First-principles data

CdZnS2 [P-4m2], -1% biaxial strain in the (110) plane by RPBE -> calculated energy band gap 1.55 eV